DFT results

At the optB88-vdW level, tin substituting for indium (Sn_In) (next to 4 In and 8 Ti) in Ti5In3 in Cmmm (1 of 12 replaced) shows a D(E) averaged from about 0.4 eV below to about 0.4 eV above E_F of 1.264 states/eV per atom.